- Lu(SH)S [Cmc21]: the study of doping limits (r2SCAN+rVV10, against HSE06's band edges) upper limit of the Fermi level under n-type doping, measured down from the CBM 0.88 eV, lowest Fermi level attainable by p-type doping, referenced to the VBM 0.39 eV
- SrPd2In5 [Immm], (110) surface: DFT-r2SCAN surface energy 0.80 J/m²
- Cu1 Ga2 La1 [Cmcm, No. 63]: DFT-r2SCAN shear modulus of elasticity 47 GPa, Young's modulus E 119 GPa
- B2 Ba2 Ca1 O6 [C2/m, No. 12]: derived from HSE06, and from the study of self-trapping (r2SCAN, with the carrier's self-interaction removed) theoretical bandgap minus the depth of the self-trapped hole (STH) level 3.98 eV
- Ga1 K1 Te2 [I4/mcm, No. 140]: G0W0 with spin-orbit coupling theoretical energy band gap 1.70 eV
- ordered ZnSe0.2S0.8 [I-4, No. 82]: DFT-r2SCAN shear modulus of elasticity 35 GPa, Young's modulus E 90 GPa
- ordered Mg0.5Cd0.5O [I-42d, No. 122]: DD-r2SCANH with spin-orbit coupling lowest direct band-to-band transition energy minus band gap in DD-r2SCANH 0.00 eV
- Nd1 O9 P3 [C2221, No. 20]: DFT-HSE06 formation energy -2.63 eV per atom
- ScGa3N4 [Cm], (010) surface: DFT-r2SCAN ionisation energy 5.08 eV
- In7AlAs8 [F-43m]: QSGW theoretical energy band gap 0.78 eV
- trirutile Cr2MoO6: DFT-r2SCAN theoretical direct band gap 0.86 eV
- Ge1 Se2 Sr1 [Pmc21, No. 26], (111) surface: DFT-r2SCAN surface energy 0.38 J/m²